Computed values

According to LAK on r2SCAN geometries, a Zn atom (bonded to 4 O; 3.87 Å from the defect) at an O vacancy holding one H (charge -1; as H on metal; the missing O was bonded to 3 Ga; nearest metals Ga at 1.5 Å, Ga at 1.9 Å, Ga at 2.0 Å, Zn at 2.5 Å and Zn at 3.4 Å) in amorphous Ga-Zn-O with Ga:Zn = 1:2 (remark: such values missed their lab check; a learned potential made the glass; it may ionize in a larger cell; metals trap two of the electrons, and in HSE06 such forms are almost never as stable as charge +1) has a ⁶⁷Zn C_Q of -13.0 MHz.